GGA-PBEsol predicts that Ca2SiTe4 (I-42m) (remark: without LO-TO splitting) has a maximum zone-center phonon frequency (no LO-TO splitting) of 363 1/cm.